Compound	Space group	Case	Theory	Remark	Result
CHOH adsorbed on Ru(0001) in the presence of 1.3 preadsorbed ethylbenzene molecules per nm²	-	1.59 nm² cell, PhEt: ethylbenzene	rev-vdW-DF2	an adsorbed state may be short-lived	total net Bader charge summed over the adsorbate atoms -0.47 e; ΔΦ_ads -0.10 eV; highest harmonic wavenumber of the adsorbate 3484 cm^-1
gaseous GaBr3(OH2)	-	-	PBE0-D3(BJ)	-	shortest Ga–Br bond distance between the central atom and a ligand 2.268 Å; longest Ga-Br bond length, centre to ligand 2.293 Å; R(Ga-O), central atom-ligand 2.095 Å; partial charge on the central Ga from IAO population analysis 0.63 e; Bader charge of the central Ga atom 1.51 e
SiO2/Si(110) stack	-	Si atom (bonded to 3 Si at 2.35 to 2.37 Å; 0.0 Å from the defect's centre; 0.6 Å into the Si from the interface) at a Si dangling bond (backed by three Si, a centre of the Pb family) (charge -1; 0.6 Å into the Si from the interface) in a stack	PBEsol ΔSCF on HSE06 geometries	atoms' shifts narrowly missed their lab check; one small model of the interface; the frozen core made Si's shifts 12% too large in test molecules	Si 2p binding energy shift with respect to the average in the interior of defect-free silicon -1.33 eV; Si 2p core-level shift in the initial-state approximation, relative to the average for atoms inside the silicon in the absence of the defect -1.38 eV; final-state shift ΔEFS(Si 2p) from the mean line inside defect-free Si 0.05 eV
monoclinic HfO2	P21/c	interstitial B, charge +1, C1 symmetry, local vibrational mode: the highest of 2	RPBE at r2SCAN's lattice	its lab check passed, but had no case like this	harmonic frequency ω 1043 cm^-1
a shorted capacitor of wurtzite AlN (0001) between Pd(110) electrodes	-	8 cation planes thick, fcc Pd strained to fit the film, abrupt single-domain model	HSE06 band edges on the r2SCAN+rVV10 line-up	this method missed its lab check	n-type SBH (polarization away from the interface) 3.90 eV; Φn (P pointing toward the interface) 3.04 eV; EF − EV at the interface that the polarisation points away from 1.74 eV; EF − EV at the interface that the polarisation points towards 2.60 eV
second intermediate in the aqueous oxidation of the Ge-Si bond of Ge(SiH3)F2-SiH3 (a cluster model of SiGe) by peracetic acid	-	3 further explicit waters, etchant at 1 mol/L, multistep oxidation; at this point: with the bond broken and nothing in its place	B3LYP-D4/C-PCM	-	Ge-Si bond distance (bond to the leaving group) 3.109 Å
Ge(100)-(2×1), with one H on each dimer atom	-	SiH2Cl2 adsorbed, 1.28 nm² cell	r2SCAN+rVV10	-	nearest-neighbor distance from the molecule's Si to surface H 2.96 Å
diamond cubic Si	-	substitutional Sb dopant paired with the Cl interstitial, overall spin moment 0 μB when the defect charge is +2, 1 μB when it is +1	DD-r2SCAN	one charge is never the lowest (negative U); the pair isn't bound at some charges; such values missed their lab check	E_opt (vertical), electron photoionization to the conduction band from charge +1 0.80 eV; Eem^vert (h⁺ capture, initial q = +1) 0.35 eV
aqueous reaction between HF and Si(OH)3-CH2SiH3 (a cluster analogue of SiC or SiCO) that breaks the Si–C linkage	-	microsolvated by 3 additional H2O, c(etchant) = 1 mol/L, dissociative path	ωB97M-V/C-PCM//B3LYP-D4	this method missed its lab check; in ωB97M-V/SMD it lies below a neighboring minimum, so is no barrier from that side	G(TS2) − ΣG(isolated reactants) for Si–C bond breaking with H transfer at 25 °C 162.3 kJ/mol
Li2PdIn	F-43m	r2SCAN structure	PBEsol	-	ρ₀λ product (constant mean free path approximation) 9.06 ×10⁻¹⁶ Ω m²
amorphous In-Ga-Zn-O (In:Ga:Zn = 1:2:1)	-	O atom (bonded to 2 Ga and 1 Zn; 3.92 Å from the defect) at interstitial H (charge +1; as a hydroxyl; nearest metals Ga at 2.4 Å, Ga at 2.4 Å, Ga at 2.7 Å, Ga at 2.8 Å and Ga at 3.2 Å)	LAK on r2SCAN geometries	such values missed their lab check; a learned potential made the glass; includes a lasting rearrangement of the glass	¹⁷O QCC (C_Q) 5.55 MHz
non-crystalline In-Ga oxide of metal composition In:Ga = 1:1	-	Ga atom (with a share of the trapped electrons; neighbours O at 1.90, 1.90, 2.02 and 2.18 Å; nearest metal In at 2.65 Å; 1.71 Å from the defect) at an O vacancy holding one H (charge -1; as H on metal; the missing O was bonded to 1 In and 2 Ga; nearest metals In at 1.5 Å, Ga at 1.7 Å, Ga at 2.7 Å, Ga at 3.5 Å and In at 3.7 Å)	r2SCAN ΔSCF	not checked against measurements; a learned potential made the glass; metals trap two of the electrons, and in HSE06 such forms are almost never as stable as charge +1; without the cell's charged background, about 0.2 eV higher per unit of positive charge	Ga 2p core-level shift (CLS) from the mean Ga binding energy in the pristine film -0.33 eV